zirconium orthosilicate in Cmmm by AM05 → average electron effective mass 0.56 m_0